According to r2SCAN, Pd<sub>2</sub>CuAu (P4/mmm) has an elastic constant C<sub>11</sub> of 204 GPa, an elastic constant C<sub>12</sub> of 148 GPa, an elastic constant C<sub>13</sub> of 155 GPa, an elastic constant C<sub>33</sub> of 210 GPa, an elastic constant C<sub>44</sub> of 72.8 GPa and an elastic constant C<sub>66</sub> of 62.8 GPa. At the HSE06 level, SnHPO4 (P21/c) shows a calculated E<sub>g</sub>^dir of 4.45 eV, a calculated band gap in the presence of spin-orbit coupling of 4.42 eV and a calculated min. direct gap (incl. SOC) of 4.42 eV. At the r2SCAN level, Tb2Si2O7 (P-1) shows a first-neighbor distance r(Si–O) of 1.59 Å and a first-neighbor distance r(Tb–O) of 2.20 Å. At the r2SCAN level, NbNi12Al3 (P4/mmm) shows a saturation magnetization of 0.11 T and an electron spin polarisation at ε<sub>F</sub> of -65 %.